DFT results

| formula | case | method | remark | result |
|---|---|---|---|---|
| BeO, layered hexagonal, buckling suppressed by constraint, Zn dopant on 4.17% of cation sites | stress-free, one quasi-random Be46Zn2O48 cell | r2SCAN+rVV10 | - | CN_eff(Be) 3.0; mean bond distance of Be to its bonded neighbours 1.555 Å; CN_eff(Zn) 3.0; mean bond distance of Zn to its bonded neighbours 1.822 Å; CN_eff(O) 2.9; mean bond distance of O to its bonded neighbours 1.557 Å |
| Be-doped tetragonal (P42/nmc) HfO₂ with Be on 3.12% of cation sites and compensating vacancies on 1.56% of O sites | clamped to the polar phase's (111) plane at -2% biaxial strain, in its own lowest orientation, one quasi-random Hf31BeO63 cell | r2SCAN+rVV10 | the tetragonal cell is distorted, and is tetragonal only on average | CN_eff(Be) 4.0; mean bond distance of Be to its bonded neighbours 1.675 Å; CN_eff(Hf) 6.6; mean bond distance of Hf to its bonded neighbours 2.124 Å; CN_eff(O) 3.2; mean bond distance of O to its bonded neighbours 2.100 Å |
| antipolar orthorhombic (Pbca) Hf₀.₅Zr₀.₅O₂ doped with 3.12 cat.% Be, charge-compensated by oxygen vacancies on 1.56% of the O sites | clamped to the polar phase's (111) plane at 0% biaxial strain, in its own lowest orientation, one quasi-random Zr16Hf15BeO63 cell | r2SCAN+rVV10 | - | CN_eff(Be) 3.0; mean bond distance of Be to its bonded neighbours 1.575 Å; CN_eff(Hf) 6.7; mean bond distance of Hf to its bonded neighbours 2.131 Å; CN_eff(Zr) 6.7; mean bond distance of Zr to its bonded neighbours 2.150 Å |